First-principles data

| formula | symmetry | system | functional | remark | change in unrelaxed cleavage energy per Cr atom with respect to the pristine crystal [eV] | rigid-block cohesive strength estimated at the separation of maximum traction in r2SCAN [GPa] | relative shift of the maximum traction from the pure-crystal value, estimated at the opening of maximum traction in r2SCAN [%] |
|---|---|---|---|---|---|---|---|
| titanium nitride | Fm-3m | (100) cleavage through a layer of substitutional Cr on Ti sites, 2.79 Cr per nm² or 1 per 4 primitive cells of the plane, neutral cell, cut between atomic planes 2.12 Å apart, with Ti and N outermost on both sides | RPBE on rescaled r2SCAN geometries | not checked against measurements | -0.39 | 26.5 | -1.7 |